Q: What does r²SCAN give for a substitutional platinum dopant paired with an oxygen interstitial defect in c-Si (μ$_{tot}$(q = +1) = 1 μB, μ$_{tot}$(q = 0) = 0 μB) (remark: one charge would lose its carrier to a band)?
A: The mass-weighted displacement ΔQ between the charge states (+1/0) is 1.50 amu^½ Å and the largest displacement of an atom between the charge states (+1/0) is 0.09 Å.

Task: estimate the r²SCAN result for arsenic replacing aluminum in sapphire (Al$_{2}$O$_{3}$) (μ$_{tot}$(q = +1) = 1 μB, μ$_{tot}$(q = 0) = 0 μB) (remark: one charge is never the lowest (negative U)).
Answer: mass-weighted displacement ΔQ between the charge states (+1/0) 1.46 amu^½ Å and largest displacement of an atom between the charge states (+1/0) 0.13 Å